| compound | symmetry | case | lab value | theory | result |
|---|---|---|---|---|---|
| In2 Mg1 Po4 | R3̄m | - | - | r²SCAN+rVV10 | formation enthalpy -0.39 eV atom⁻¹ |
| (C₃H₃N₃)₂(I₂) | P1̄ | - | - | HSE | computed VBM–CBM gap 3.58 eV |
| LaHBr2 | P63/mmc | - | - | r²SCAN+rVV10 | net magnetization 0.00 μB per atom |
| Co3 Ni1 O8 Sc1 | C2/m | element: Li | - | r²SCAN+U | mean binding energy of lithium atoms occupying interstitial voids 4.13 eV atom⁻¹; average Li insertion potential vs. Li metal 4.13 V; volume increase of the Li-filled structure relative to the unfilled host 0.1 %; lithium uptake in atoms per formula unit 1; decomposition energy after filling with lithium (negative if stable) 73 meV atom⁻¹ |
| Al1 Ho1 | Pbcm | - | density 6.892 g/cm³ (X-ray density) | r²SCAN | calculated density 6.96 g/cm3; energy relative to competing phases -16 meV atom⁻¹; density of states at the Fermi level 0.57 per eV per atom |
| Cu3 S3 Y1 | R3̄ | - | Cu3 S3 Y1 (trigonal, P-3): band gap 1.78 eV (conductivity) | GGA-PBE | computed VBM–CBM gap 1.29 eV |
| Fe2 O6 Sr1 | P3̄1m | - | - | r²SCAN+U | calculated density 4.39 g/cm3; energy relative to competing phases 94 meV atom⁻¹ |
| Ag1 Ba1 O2 | P4/mmm | - | - | r²SCAN | reaction energy for O₂ evolution 1.36 eV per molecule; weight fraction released as O₂ in the first step 2.9 % |
| Cu4CrTeBr6 | I-4m2 | - | - | r²SCAN+U | B0 26 GPa |
| C2 Lu1 O6 Tl1 | P321 | - | - | PBE0 | computed smallest direct gap 6.05 eV; calculated density 5.92 g/cm3; energy relative to competing phases 46 meV atom⁻¹ |
| Ag3SbS4 | Cc | - | - | r²SCAN | calculated density 5.19 g/cm3; cohesive energy per atom 3.01 eV atom⁻¹ |
| LuCmO₃ | R3̄ | - | - | r²SCAN | volume 14.8 Å^3/atom |